LuBiTe3 (space group R3m) was studied in HSE06+D3, where its ΔHf equals -0.89 eV atom⁻¹.